Computed values

Task: estimate the r2SCAN meta-GGA result for S at the Ir/SiO2 coincidence phase boundary, (111) plane of Ir against the O-terminated (0001) plane of α-quartz SiO2 (substitutional solute on the Ir sublattice at 0.8 Å from the interfacial plane, 0.83 nm² per solute, 13:4 supercell matching, rotation 13.9°, in-plane strain in SiO2 of -0.4% and -0.4%) (remark: not checked against measurements; an idealized interface, with no sites tried inside the SiO2; the partner has distorted).
Answer: solute segregation energy, referenced to a substitutional site in bulk Ir (negative values favour segregation) -2.52 eV

Q: What does r²SCAN+rVV10 give for the etch step (*Ge)2(*GeH)GeH + H2O(g) + NH3(g) → (*Ge)2(*GeH)Ge(OH) + H2(g) + NH3(g) (H2O replacing H, with NH3 as the proton's relay) on Ge(100)(2×1) with two H atoms per dimer (one on each Ge) (cell area 1.28 nm²)?
A: The out-of-plane dipole change per cell at the transition state (relative to the surface before reaction, positive outwards) is 0.55 e Å, the Hirshfeld atomic charge q(Ge) of the reacting atom at the TS is 0.17 e, the Hirshfeld atomic charge q(O) of the reacting atom at the TS is -0.31 e, the Hirshfeld atomic charge q(N) of the reacting atom at the TS is -0.11 e and the outward surface dipole change per cell from before to after the step, with any gas-phase product removed is -0.02 e Å.

Task: estimate the r2SCAN meta-GGA result for nitrogen substituting for oxygen in amorphous indium gallium zinc oxide (In:Ga:Zn = 5:1:6) (at an O site with original bond lengths of 1.94, 1.97 and 2.03 Å (Zn–O) and 2.10 Å (In–O)) (remark: a learned potential made the glass; not checked against measurements, and a related check on crystals missed; a single hole may be bound too weakly; one site in one model).
Answer: (+/0) thermodynamic transition level below the conduction band edge 0.38 eV and (+/0) thermodynamic transition level above the valence band edge 0.64 eV

Q: What does BEEF-vdW on rescaled rev-vdW-DF2 geometries give for a single P-for-Ni substitution in the outermost atomic layer of the Ni-terminated (100) facet of δ-Ni2Si (axis convention b < a < c) (remark: the same calculation in rev-vdW-DF2 missed its lab check on pure metals; the clean slab may be magnetic; metastable, as the impurity lies lower away from the site)?
A: The energy to replace one nickel atom with phosphorus, referred to gaseous PH3 less 3/2 H2 and to ferromagnetic solid nickel is -0.30 eV.

Q: What does LAK on r²SCAN geometries give for an O atom (bonded to 4 In; to 3 In without the defect; 2.94 Å from the defect) at interstitial H (charge -1; as a hydroxyl; nearest metals In at 2.6 Å, In at 2.7 Å, In at 2.7 Å, Zn at 2.9 Å and Zn at 3.1 Å) in amorphous In-Zn mixed oxide with a molar In-to-Zn ratio of 1:1 (remark: such values missed their lab check; a learned potential made the glass; metals trap two of the electrons, and in HSE06 such forms are almost never as stable as charge +1; includes a lasting rearrangement of the glass)?
A: The ¹⁷O QCC (C_Q) is -2.45 MHz.

Task: estimate the HSE06 hybrid DFT result for Ti on Mo's site beside O on S's site in free-standing monolayer 2H-MoS2.
Answer: preferred charge state when the Fermi level lies at the middle of the band gap -1 e, largest stable q (signed) 0.00 e and most negative stable charge state -2 e

Task: estimate the r2SCAN meta-GGA result for Tl-doped Σ7 (321)[-111] symmetric tilt grain boundary in fcc Au (solute concentration at the boundary of 1 atom/0.95 nm²) (remark: not checked against measurements).
Answer: surface segregation energy from a substitutional site in bulk Au, solute left at its as-cleaved site (negative if bound) -1.29 eV

Q: What does transition-state theory on CCSD(T)//PBE0-D3(BJ) give for the gas-phase reaction ZrCl3(NHEt) → ZrCl3(NH2) + C2H4 (remark: not checked against measurements)?
A: The log10 of the high-pressure-limit unimolecular rate constant k∞ in s⁻¹ at 200 °C is -20.7, the log10 of the high-pressure-limit unimolecular rate constant k∞ in s⁻¹ at 300 °C is -14.6 and the log10 of the high-pressure-limit unimolecular rate constant k∞ in s⁻¹ at 400 °C is -10.4.

Q: What does LAK on r²SCAN geometries give for a Zn atom (bonded to 4 O; 3.44 Å from the defect) at interstitial H (charge -1; as H on metal; nearest metals Zn at 1.6 Å, Zn at 1.7 Å, In at 3.3 Å, Zn at 3.4 Å and Zn at 3.4 Å) in low-density non-crystalline InGaZnO4 (mass density 5.24 g/cm³) (remark: such values missed their lab check; a learned potential made the glass; usually not the lowest form at this charge)?
A: The C_Q (e²qQ/h) of ⁶⁷Zn is -18.4 MHz.

Task: estimate the B2GP-PLYP-D3(BJ)//ωB97X-D3(BJ) result for the gas-phase dissociative electron attachment e⁻ + GeCl3(OPh) → GeCl3⁻ + OPh (remark: not checked against measurements; spin-contaminated).
Answer: thermodynamic energy threshold E_thr at 0 K -0.70 eV

Q: What does HSE06 hybrid DFT give for a Cl_O center in Pb2ZrTiO6 (PZT 50/50) (R3m) (Wyckoff position 9b, coordinated by 1 Ti and 1 Zr at 2.05 Å on average, elemental reservoirs) (remark: not checked against measurements)?
A: The defect formation energy E^f for a mid-gap Fermi level is 2.04 eV, the favoured charge state with the Fermi energy at the middle of the band gap is 1 e and the formation energy at the VBM for charge state +1 is 0.07 eV.

Q: What does optB88-vdW//rev-vdW-DF2 give for the BH2OH/Mo(321) adsorption system (remark: the same calculation in rev-vdW-DF2 missed its lab check)?
A: The adsorbate binding energy (negative = attractive) is -1.96 eV and the formation energy relative to BH3(g), H2O(g) and H2(g) is -3.41 eV.

Task: estimate the HSE06 hybrid DFT result for cation-codoped polar orthorhombic ZrO2 containing Y (3.12% of cation sites) and Ta (3.12% of cation sites) (zero external stress, random alloy modelled by one Zr30YTaO64 SQS).
Answer: average clamped static dielectric constant 25.0, ε_a at fixed strain (static, long axis) 21.1, κ along b (static, fixed strain) 27.1 and static relative permittivity ε_r along the polar c-axis at constant strain 26.8

Task: estimate the r²SCAN + Landauer transport result for the fcc Cu(111) / L12 Al3Zr(111) junction (bottom-to-top order, 16:3 surface-cell match, maximum strain 0.5%, 30° twist between close-packed rows of successive crystals) (remark: this method missed its lab check on sharp joins of pure metals; an idealized interface).
Answer: AR 1.38 fΩ m², mean electron reflectance for upward incidence from the lower Cu 63.6 %, mean electron reflection probability, upper Al3Zr side 47.8 % and G/A (Landauer) 0.4047 ×10¹⁵ S/m²

Q: What does HSE06 ΔSCF on r²SCAN+rVV10 geometries give for a C atom (bonded to 3 H and Al, and to Al of the surface) of intact adsorbed AlMe3 on bare AlN(10-10) (coverage 1.08 per nm²) (remark: its lab check passed, but had no case like this; at best metastable, as a reacted form is lower)?
A: The C 1s core ionization energy (relative to the vacuum level of the surface with no adsorbate, calibrated using one experimental peak) is 288.83 eV.

Task: estimate the HISS result for one added water molecule (whole or as two hydroxyls) in amorphous In-Ga oxide (In:Ga = 1:2) (at a site beside a void where it rests at charge 0 as two hydroxyls, with O bonded to Ga at 1.86 Å, Ga at 2.09 Å, and O bonded to Ga at 1.89 Å, Ga at 2.07 Å) (remark: a learned potential made the glass; not checked against measurements, and a related check on crystals missed; one site in one model; includes a lasting rearrangement of the glass).
Answer: ΔE(molecule → 2 OH) -0.83 eV

Q: What does ωB97M(2)//PBE0-D3(BJ) give for the gas-phase reaction MoCl5 → MoCl4 + Cl?
A: The reaction enthalpy Δ_rH at T = 298 K is 185.4 kJ/mol.

Q: What does HISS give for N_O in amorphous In-Ga oxide (In:Ga = 1:1) (remark: a learned potential made the glass; not checked against measurements, and a related check on crystals missed)?
A: The std. dev. of ΔE_r among sites (O vacancy filling, reactant ½N2, charge state 0 to -1, Fermi level at the CB minimum) is 0.63 eV and the std. dev. of ΔE_r among sites (O vacancy filling, reactant ½N2, charge state +2 to -1, Fermi level at the CB minimum) is 1.09 eV.

Task: estimate the r²SCAN+rVV10//rev-vdW-DF2 result for HI_ads → H_ads + I_ads on Mo3Si(110), Si-terminated (remark: not checked against measurements).
Answer: Δ_rE for separately adsorbed species -1.04 eV

Q: What does transition-state theory with Eckart tunneling on ωB97M-V//ωB97X-D3(BJ) give for the metathesis reaction PtCl2(CO)2 + AlI3 → PtClI(CO)2 + AlClI2 in the gas phase (remark: not checked against measurements; overstated, as the saddle lies below the reactants)?
A: The log10 P_rxn (per collision, T = 100 °C, high-pressure limit) is 0.0, the log10 P_rxn (per collision, T = 200 °C, high-pressure limit) is 0.0, the log10 P_rxn (per collision, T = 300 °C, high-pressure limit) is -0.5 and the log10 P_rxn (per collision, T = 400 °C, high-pressure limit) is -1.2.

Q: What does RPBE//rev-vdW-DF2 give for atomic F adsorbed on Al-terminated θ-CuAl2(001) (remark: the same calculation in rev-vdW-DF2 missed its lab check on binding energies)?
A: The G_ads (harmonic), 10 Pa, 200 °C is -4.25 eV, the G_ads (harmonic), 10 Pa, 300 °C is -4.05 eV and the G_ads (harmonic), 10 Pa, 400 °C is -3.85 eV.

Task: estimate the r²SCAN+rVV10//rev-vdW-DF2 result for adsorbed layer of Mo atoms on Si-terminated Mo5Si3(110) (supercell area of 1.01 nm²) (remark: not checked against measurements; lies above a mixture of thinner and denser layers in rev-vdW-DF2).
Answer: E_f per adsorbate at 4.0 nm⁻² (average, referenced to bulk Mo) 1.13 eV, E_f per adsorbate at 6.0 nm⁻² (average, referenced to bulk Mo) 0.94 eV, E_f per adsorbate at 8.0 nm⁻² (average, referenced to bulk Mo) 0.90 eV, E_f per adsorbate at 9.9 nm⁻² (average, referenced to bulk Mo) 0.80 eV and E_f per adsorbate at 11.9 nm⁻² (average, referenced to bulk Mo) 0.67 eV

Task: estimate the RPBE ΔSCF on r²SCAN+rVV10 geometries result for an O atom (bonded to C, and to Al and Ru of the surface) of intact adsorbed CF3COOH on clean RuAl(110) slab (coverage 1.00 × 10¹⁴ cm⁻²) (remark: its lab check passed, but had no case like this).
Answer: E_B(O 1s) (E_F = 0, calibrated to one experimental line) 531.38 eV

Task: estimate the r2SCAN meta-GGA result for a Zn atom (neighbours O at 1.92, 1.95, 2.01 and 2.10 Å; H at 1.74 Å; nearest metal Zn at 2.64 Å; 1.74 Å from the defect) at interstitial H (charge 0; as H on metal; nearest metals Zn at 1.6 Å, Zn at 1.7 Å, Zn at 1.9 Å, Zn at 3.2 Å and Zn at 3.2 Å) in amorphous oxide with a metal composition of In:Ga:Zn = 2:1:3 (remark: a learned potential made the glass; the structure isn't a minimum in HSE06; the isotropic part lacks core polarization; this form is never the stable one in HSE06).
Answer: contact hyperfine coupling to the Zn-67 nucleus -44.0 MHz, ⁶⁷Zn hyperfine coupling A_xx (smallest-magnitude principal value) -36.1 MHz, ⁶⁷Zn hyperfine principal value (intermediate in magnitude) -36.4 MHz and principal ⁶⁷Zn HFCC (largest in magnitude) -59.3 MHz